DFT results

HfPtZn (Cmcm) / r2SCAN meta-GGA (remark: metallic, and in good metals electrons carry most of the heat) / Wiedemann–Franz electronic thermal conductivity at room temperature: 22 W/(m K) / K/μ: 2.88 / longitudinal sound velocity: 4.20 km s⁻¹ / shear-wave speed cs: 2.05 km s⁻¹ / mean sound velocity vm: 2.30 km s⁻¹ / Debye temperature (ΘD): 266 K / minimum lattice thermal conductivity κ_min: 0.70 W/(m K)
TiCu3Al2 (P63/mmc) / r2SCAN meta-GGA (remark: metallic, and in good metals electrons carry most of the heat) / Wiedemann–Franz electronic thermal conductivity at room temperature: 23 W/(m K) / K/μ: 2.06 / longitudinal sound velocity: 6.18 km s⁻¹ / shear-wave speed cs: 3.35 km s⁻¹ / mean sound velocity vm: 3.74 km s⁻¹ / Debye temperature (ΘD): 468 K / minimum lattice thermal conductivity κ_min: 1.3 W/(m K)
Sc5Sb4Te (I4/m) / r2SCAN+rVV10 (remark: metallic, and in good metals electrons carry most of the heat) / electronic part of the thermal conductivity (WF law, r2SCAN, 300 K): 37 W/(m K) / K/μ: 1.64 / longitudinal sound velocity: 4.87 km s⁻¹ / shear-wave speed cs: 2.82 km s⁻¹ / mean sound velocity vm: 3.13 km s⁻¹ / Debye temperature (ΘD): 318 K / minimum lattice thermal conductivity κ_min: 0.68 W/(m K)
YSc6S8 (Fm-3m) / r2SCAN meta-GGA (remark: metallic, and in good metals electrons carry most of the heat) / Wiedemann–Franz electronic thermal conductivity at room temperature: 22 W/(m K) / K/μ: 1.45 / longitudinal sound velocity: 6.96 km s⁻¹ / shear-wave speed cs: 4.17 km s⁻¹ / mean sound velocity vm: 4.61 km s⁻¹ / Debye temperature (ΘD): 514 K / minimum lattice thermal conductivity κ_min: 1.2 W/(m K)
ErAl2Ge2 (P-3m1) / r2SCAN meta-GGA (remark: metallic, and in good metals electrons carry most of the heat) / Wiedemann–Franz electronic thermal conductivity at room temperature: 43 W/(m K) / K/μ: 1.98 / longitudinal sound velocity: 4.73 km s⁻¹ / shear-wave speed cs: 2.60 km s⁻¹ / mean sound velocity vm: 2.90 km s⁻¹ / Debye temperature (ΘD): 316 K / minimum lattice thermal conductivity κ_min: 0.74 W/(m K)
Hf2Ni (I4/mcm) / r2SCAN meta-GGA (remark: metallic, and in good metals electrons carry most of the heat) / Wiedemann–Franz electronic thermal conductivity at room temperature: 6.5 W/(m K) / K/μ: 5.85 / longitudinal sound velocity: 3.62 km s⁻¹ / shear-wave speed cs: 1.35 km s⁻¹ / mean sound velocity vm: 1.53 km s⁻¹ / Debye temperature (ΘD): 175 K / minimum lattice thermal conductivity κ_min: 0.52 W/(m K)
HfTiSi (P4/nmm) / r2SCAN meta-GGA (remark: metallic, and in good metals electrons carry most of the heat) / Wiedemann–Franz electronic thermal conductivity at room temperature: 22 W/(m K) / K/μ: 1.79 / longitudinal sound velocity: 5.53 km s⁻¹ / shear-wave speed cs: 3.13 km s⁻¹ / mean sound velocity vm: 3.48 km s⁻¹ / Debye temperature (ΘD): 402 K / minimum lattice thermal conductivity κ_min: 0.99 W/(m K)
Heusler Ni2ZnGe / r2SCAN meta-GGA (remark: metallic, and in good metals electrons carry most of the heat) / Wiedemann–Franz electronic thermal conductivity at room temperature: 49 W/(m K) / K/μ: 4.19 / longitudinal sound velocity: 5.10 km s⁻¹ / shear-wave speed cs: 2.17 km s⁻¹ / mean sound velocity vm: 2.45 km s⁻¹ / Debye temperature (ΘD): 321 K / minimum lattice thermal conductivity κ_min: 1.0 W/(m K)
Ti5InAl4 (P4/mmm) / r2SCAN meta-GGA (remark: metallic, and in good metals electrons carry most of the heat) / Wiedemann–Franz electronic thermal conductivity at room temperature: 37 W/(m K) / K/μ: 1.66 / longitudinal sound velocity: 6.79 km s⁻¹ / shear-wave speed cs: 3.92 km s⁻¹ / mean sound velocity vm: 4.35 km s⁻¹ / Debye temperature (ΘD): 508 K / minimum lattice thermal conductivity κ_min: 1.2 W/(m K)
TiAl2Si (I4/mmm) / r2SCAN meta-GGA (remark: metallic, and in good metals electrons carry most of the heat) / Wiedemann–Franz electronic thermal conductivity at room temperature: 25 W/(m K) / K/μ: 1.35 / longitudinal sound velocity: 8.28 km s⁻¹ / shear-wave speed cs: 5.05 km s⁻¹ / mean sound velocity vm: 5.58 km s⁻¹ / Debye temperature (ΘD): 676 K / minimum lattice thermal conductivity κ_min: 1.7 W/(m K)
LaAg3Al2 (P6/mmm) / r2SCAN meta-GGA (remark: metallic, and in good metals electrons carry most of the heat) / electronic contribution to the thermal conductivity (WF law, PBEsol, 300 K): 20 W/(m K) / K/μ: 3.18 / longitudinal sound velocity: 4.20 km s⁻¹ / shear-wave speed cs: 1.98 km s⁻¹ / mean sound velocity vm: 2.23 km s⁻¹ / Debye temperature (ΘD): 243 K / minimum lattice thermal conductivity κ_min: 0.61 W/(m K)
CaCu2Al (P63/mmc) / r2SCAN meta-GGA (remark: metallic, and in good metals electrons carry most of the heat) / Wiedemann–Franz electronic thermal conductivity at room temperature: 110 W/(m K) / K/μ: 1.76 / longitudinal sound velocity: 5.06 km s⁻¹ / shear-wave speed cs: 2.87 km s⁻¹ / mean sound velocity vm: 3.19 km s⁻¹ / Debye temperature (ΘD): 355 K / minimum lattice thermal conductivity κ_min: 0.84 W/(m K)